First-principles data

AlCs2P3O10 (space group P2_1/c) by r²SCAN -> 1D u_rms(Cs) at 0 K 0.049 Å, 1D u_rms(Al) at 0 K 0.046 Å, 1D u_rms(P) at 0 K 0.043 Å, 1D u_rms(O) at 0 K 0.062 Å
cryolite-type trisodium hexafluorochromate by r²SCAN+U -> 1D u_rms(Na) at 0 K 0.067 Å, 1D u_rms(Cr) at 0 K 0.040 Å, 1D u_rms(F) at 0 K 0.067 Å
CuPt-ordered GaAs0.5P0.5 by r²SCAN -> 1D u_rms(Ga) at 0 K 0.042 Å, 1D u_rms(As) at 0 K 0.039 Å, 1D u_rms(P) at 0 K 0.047 Å
rutile FeF2 (space group P42/mnm) by r²SCAN+U -> 1D u_rms(Fe) at 0 K 0.043 Å, 1D u_rms(F) at 0 K 0.065 Å